When Ti2WZr2C5 (R3m, #160) (+1% uniaxial strain along [0001]) is calculated with GGA-PBEsol, the atomic volume is 11.1 A^3/atom.